First-principles data

Be4Zn2S3Se3 (space group P3m1) by PBEsol => formation energy per atom -0.83 eV/atom
TiSi2Se6 (space group P-31m) by MACE-MPA-0 (machine-learned potential) => formation energy per atom -0.37 eV/atom
NaGaIn2Cl6 (space group R-3) by mBEEF => formation energy per atom -1.27 eV/atom
WPt (space group Amm2) by PBEsol => formation energy per atom -0.22 eV/atom
YNiGe2 (space group Amm2) by LDA (remark: doubtful: it includes the strain energy of another functional's geometry) => formation energy per atom -0.40 eV/atom
WCu4 (space group I4/mmm) by PBEsol => formation energy per atom 0.15 eV/atom
MgScSi2 (space group P4/mmm) by HSE06 => formation energy per atom -0.30 eV/atom
CdSnO3 (cadmium metastannate) (space group R3c) by PBEsol => formation energy per atom -1.48 eV/atom
La2RuPd (space group P4/mmm) by PBEsol => formation energy per atom -0.40 eV/atom
Ca2MgPd2 (space group Immm) by HSE06 => formation energy per atom -0.74 eV/atom
Al7PAs4Sb2 (space group R3m) by PBEsol => formation energy per atom -0.33 eV/atom
NbPt3 (space group I4/mmm) by r2SCAN => formation energy per atom -0.71 eV/atom
ZrMg2Ga (space group I4/mmm) by r2SCAN => formation energy per atom -0.12 eV/atom
Ag3GeS4 (space group I-42m) by SOGGA => formation energy per atom -0.15 eV/atom
B11 TiAu (space group P4/nmm) by AM05 (remark: doubtful: it includes the strain energy of another functional's geometry) => formation energy per atom -0.46 eV/atom
Rb4HIBr2 (space group P2/m) by r2SCAN => formation energy per atom -1.53 eV/atom
MoNb2N3 (space group Cm) by PET-OMAD-S (machine-learned potential) => formation energy per atom -1.10 eV/atom
CsLiSO4 (cesium lithium sulfate) (space group F-43m) by HSE06 => formation energy per atom -2.04 eV/atom
In3AlP4 (space group P-4m2) by PBEsol => formation energy per atom -0.29 eV/atom
BeMgSi2P4 (space group I-4) by LDA (remark: doubtful: it includes the strain energy of another functional's geometry) => formation energy per atom -0.36 eV/atom
Rb2CaMgF6 (space group Fm-3m) by MS2 (remark: doubtful: it includes the strain energy of another functional's geometry) => formation energy per atom -3.31 eV/atom
Hf2TiSiC4 (space group P3m1) by AM05 (remark: doubtful: it includes the strain energy of another functional's geometry) => formation energy per atom -0.09 eV/atom
La5YMo2O12 (space group P1) by PBEsol (remark: not the ground state) => formation energy per atom -2.96 eV/atom
Pt3In (space group Cmmm) by PBEsol => formation energy per atom -0.29 eV/atom